DFT results

Formula	Symmetry	System	Functional	CBM depth below vacuum [eV]
Al3AsSb2	I-4m2	(100) surface, 4.3 Å film	r2SCAN+rVV10	3.67